Simulation summary

r²SCAN+rVV10 predicts that an isolated sheet of Co2TaTe3 (P2_1/m, monoclinic) (2 layers) has a density of states within about 0.2 eV of the Fermi energy of 0.366 states/eV per atom, a spin polarization around the Fermi energy of -42.05 % and a largest atomic spin magnetic moment of 1.607 Bohr magnetons. HSE predicts that an Au_Zn center in Ir3Zn2 (R-3m, rhombohedral) (1 in 14) has a density of states within about 0.4 eV of the Fermi energy of 0.439 states/eV per atom. LDA predicts that a Ni_Ag center in Ag2GeHgSe2Te2 (C2, monoclinic) (1 in 8) has a computed E_gap (HOMO-LUMO) of 0.000 eV. r²SCAN gives the (010) surface of Ge3MoSiW (Cm, monoclinic) (9.8 Å film) a surface formation energy of 2.25 J m-2. GGA-PBEsol gives a neutral V_Si center (next to 3 Ge and 1 Sn) in ordered Sn0.25Ge0.5625Si0.1875 (P1, triclinic) (32-atom cell, from the pure elements) (remark: doubtful) a formation enthalpy of 1.08 eV. r²SCAN predicts that an Al_Mn center in Heusler Co2GeMn (1 in 8) (remark: doubtful: the average over energy may be far from the value at the Fermi level itself, and can even change the other way) has a spin polarization around the Fermi energy of 52.94 %. GGA-PBEsol predicts that O substituting for N (site 1 of 3) in Ta3V2N5 (P-6m2) (1 in 20) has a density of states within about 0.4 eV of the Fermi energy of 0.130 states/eV per atom. LDA predicts that a Mn_Ge center in orthorhombic GeSe (1 in 16) has a net spin magnetization integrated over the cell of 5 Bohr magnetons and a largest atomic spin magnetic moment of 4.309 Bohr magnetons. SG4 gives a Si_Al center (site 1 of 2) in ordered W1.5Mo1.5Al (Pmm2, orthorhombic) (1 in 8) a density of states within about 0.4 eV of the Fermi energy of 0.433 states/eV per atom. HSE gives the (11-20) surface of Cu4P2Sc (R-3m, rhombohedral) (5.9 Å film) an electron work function of 4.49 eV. r²SCAN predicts that a Zr_Y center (14-fold site) in In2PdY6 (P-62m, hexagonal) (1 in 18) has a density of states within about 0.4 eV of the Fermi energy of 1.270 states/eV per atom. r²SCAN+rVV10 predicts that the (110) surface of Hf2NiZr (P4/mmm, tetragonal) (8.9 Å film) has a surface formation energy of 1.96 J m-2. r²SCAN-L gives a Hg_Cd center (site 2 of 3) in Cd3S3Te2Zn2 (Cm, monoclinic) (1 in 9) a computed widest band gap in the vicinity of the Fermi level of 0.765 eV and a computed E_gap (HOMO-LUMO) of 0.765 eV. r²SCAN predicts that AcMnOTe2 (C2/m, monoclinic) (remark: not the ground state) has a length of lattice vector a of 12.33 angstrom, a b of 4.241 angstrom and a c-axis length of 9.363 angstrom. GGA-PBEsol gives the (100) surface of CuGa2Hf2 (P4/mbm, tetragonal) (12.7 Å film) a surface formation energy of 2.10 J m-2. r²SCAN predicts that a Sb_As center in AsGa4N3 (Pm, monoclinic) (1 in 4) has a length of lattice vector a of 5.579 angstrom, a b of 3.372 angstrom, a c-axis length of 5.982 angstrom, an average distance from the dopant site to its 4 nearest neighbors of 2.459 angstrom and a change in cell volume per atom of 2.072 %. GGA-PBEsol gives the (110) surface of Ti3MoCu2 (P4/mmm) (6.7 Å film) a surface formation energy of 2.17 J m-2. rev-vdW-DF2 gives a neutral V_Zr center in a sheet of S6TaZr2 (27-atom cell) (remark: doubtful) a density of states within about 0.4 eV of the Fermi energy of 0.385 states/eV per atom. r²SCAN gives the (110) surface of Se3V2 (P-1, triclinic) (8.0 Å film) (remark: not the ground state; doubtful) a magnetic moment of 0.70 μ_B/atom. r²SCAN predicts that the (110) surface of Cu2PdSc8 (C2/m, monoclinic) (8.9 Å film) has a surface formation energy of 1.54 J m-2. GGA-PBEsol gives the (010) surface of Ni4Pt3 (Immm, orthorhombic) (8.9 Å film) a magnetic moment of 0.59 μ_B/atom. HSE predicts that the (11-20) surface of CoRh (P-3m1, trigonal) (7.8 Å film) (remark: doubtful) has an electron work function of 4.40 eV. r²SCAN+SOC gives the (001) surface of Y3Cu4Si2 (C2/m) (23.0 Å film) (remark: doubtful: the cells may differ in a second way, such as a distortion that only some of them made, so their differences needn't come from the stated change) a density of states within about 0.2 eV of the Fermi energy of 0.441 states/eV per atom. r²SCAN predicts that the (110) surface of Fe5Sb4 (I4/m, tetragonal) (19.6 Å film) (remark: doubtful) has an electron work function of 4.57 eV. GGA-PBEsol gives Ba2GaMg2 (C2/c, monoclinic) (remark: without LO-TO splitting) a highest phonon wavenumber at q = 0 (without LO–TO splitting) of 224 cm⁻¹. LDA gives Li substituting for Ta in M-YTaO4 (C2/c) (1 in 8) a net spin magnetization integrated over the cell of 1.953 Bohr magnetons and a largest atomic spin magnetic moment of 0.619 Bohr magnetons. r²SCAN predicts that Hf4Sb4Ta (I4/m, tetragonal) has a heat of formation of -0.47 eV atom⁻¹. HISS predicts that CoFeSi (Pnma, orthorhombic) has a density of states within about 0.4 eV of the Fermi energy of 0.229 states/eV per atom, a spin polarization around the Fermi energy of -26.82 % and a largest atomic spin magnetic moment of 2.942 Bohr magnetons. LDA gives AsBiRu (P2_1/c, monoclinic) (remark: doubtful: it includes the strain energy of another functional's geometry) a heat of formation of -0.11 eV atom⁻¹. r²SCAN predicts that the (010) surface of CaMg5Se6 (C2/m, monoclinic) (11.7 Å film) has a valence band maximum below the vacuum level of 5.32 eV. r²SCAN+D3(BJ)-ATM gives the (111) surface of In2NY6 (Fm-3m, cubic) (11.1 Å film) an electron work function of 3.57 eV. CHGNet 0.3.0 (machine-learned potential) predicts that the (110) surface of F8Fe2Mn (I-42m, tetragonal) (10.0 Å film) (remark: not the ground state) has a surface formation energy of 0.41 J m-2.